With WC, we obtain for a (110)-oriented surface of Pb₃Sn₂S₃Se₂ (I4mm) (5.9-Å-thick slab) an ionization energy of 4.46 eV.
With HSE, we obtain for the (110) surface of Fr3IrF6 (Fm-3m) (10.2 Å film) a calculated band gap of 2.83 eV.
With HSE, we obtain for a (111)-oriented surface of Mg₆Bi₂N (Fm3̄m) (20.8-Å-thick slab) a work function of 3.46 eV.
Calculations on the (110) surface of Au4Ag (C2/m) (3.4 Å film) with r2SCAN+SOC (remark: doubtful: it includes the strain energy of another functional's geometry) yield a surface energy of 1.20 J/m2.
Calculations on a neutral Zn-on-Sc antisite in Sc2RhZn (Fm-3m) (32-atom cell, from the pure elements) with PET-OMAD-S (machine-learned potential) yield a defect formation energy of 0.91 eV.
Calculations on a neutral Cl interstitial in KTcCl₃ (Cc) (simulation box of 40 atoms) with HSE (remark: doubtful) yield a calculated widest gap near the Fermi level of 1.256 eV.
Calculations on a neutral Ta-on-In antisite defect in InTaO₄ (Pnc2) (24-atom supercell, elemental reference states) with r²SCAN yield a defect formation energy of -0.51 eV.
Calculations on Ta₂Mo₅C₃N₄ (P6̄m2) with TASK yield a density of states within about 0.4 eV of the Fermi level of 0.385 states/eV per atom.
With r²SCAN, we obtain for LaY₄Au₅ (P4/mmm) an energy of formation of -0.92 eV/atom.
With r²SCAN, we obtain for BaMg₂AgSi (I4mm) a lattice constant a of 4.581 Å, a lattice constant c of 12.02 Å, a density of 4.237 g/cm³, a mean distance to the nearest neighbour of 2.873 Å and a shortest distance between two atoms of 2.669 Å.
With r2SCAN+SOC, we obtain for an Au-on-Pt substitution (site 3 of 4) in Mg₂RuPt₉ (P4/mmm) (1 out of 18) a substitution energy of 0.32 eV.
Calculations on VWMoRu (F4̄3m) with GGA-PBEsol yield an energy of formation of -0.06 eV/atom.
Calculations on a (001)-oriented surface of RuCo₂Ni₂ (C2/m) (10.6-Å-thick slab) with PBEsol+DMFT yield a largest lasting moment of a d shell in the paramagnet of 1.403 μB, a largest instantaneous moment of a d shell of 1.803 μB and a mass enhancement of the quasiparticles of 2.865.
With SevenNet-0 (machine-learned potential), we obtain for RuNi₂Pt₃ (Amm2) an energy of formation of 0.02 eV/atom.
With HSE, we obtain for a (010)-oriented film of Ag₅Sn (~9 Å thick ({110} of the parent cubic lattice)) a density of states within about 0.2 eV of the Fermi level of 0.195 states/eV per atom.
Calculations on a (110)-oriented surface of Sc₄Ru₃Si (P4/mmm) (9.1-Å-thick slab) with r2SCAN+SOC (remark: doubtful: it includes the strain energy of another functional's geometry) yield a surface energy of 1.91 J/m2.
With r2SCAN+SOC, we obtain for a Lu-on-Ag substitution in AgGaTe₂ (I4̄2d) (1 out of 8) a calculated widest gap near the Fermi level of 0.531 eV and a calculated gap between filled and empty levels of 0.000 eV. Measurements on undoped AgGaTe2 (chalcopyrite, I-42d) find a band gap of 1.35 eV.
Calculations on the (100) surface of Cs2PtHgBr6 (I4/mmm) (3.9 Å film) with HSE12 yield an ionization energy of 6.45 eV.
With HISS, we obtain for the (010) surface of LaO2 (Amm2) (5.6 Å film) a calculated band gap of 4.72 eV.
With HSE12, we obtain for Ta₇V₆ (R3̄m) a calculated band gap of 0.00 eV.
With MS-PBEl, we obtain for a (010)-oriented surface of MoSi₃C₄ (Cm) (4.6-Å-thick slab) a work function of 4.60 eV.
With SevenNet-0 (machine-learned potential), we obtain for the (110) surface of Y2RuNi (Fm-3m) (9.5 Å film) a surface energy of 1.00 J/m2.
With PET-MAD-S 1.6 (machine-learned potential), we obtain for Mg2Ga2Al3 (C2/m) a bulk modulus of 63 GPa.
With BEEF-vdW, we obtain for Co₃NiGe₈ (C2) a density of states within about 0.4 eV of the Fermi level of 0.339 states/eV per atom.